DFT results

crystal; symmetry; case; functional; result
rocksalt AlSb; Fm-3m; -; DFT-LDA; "average DOS within approximately ±0.2 eV of the Fermi level 0.561 states/eV per atom; Fermi-surface average of v_F 8.921 10⁵ m/s; E − E_ZB 150.8 meV per atom"
Zn2SbBr; P3m1; -; r²SCAN+D4; average DOS within approximately ±0.2 eV of the Fermi level 0.130 states/eV per atom
intermetallic LiMgIn2; F-43m; pressure: 3 GPa; optB88-vdW; "average DOS within approximately ±0.2 eV of the Fermi level 0.479 states/eV per atom; Fermi-surface average of v_F 9.552 10⁵ m/s"
GeGa2Te4; I-4m2; -; GGA-PBEsol; average DOS within approximately ±0.2 eV of the Fermi level 0.578 states/eV per atom